Within r2SCAN + spin-orbit coupling, A15 GaMo3 (relaxed using the r2SCAN functional) is found to have a Fermi velocity averaged over the Fermi surface of 5.07 ×10⁵ m/s.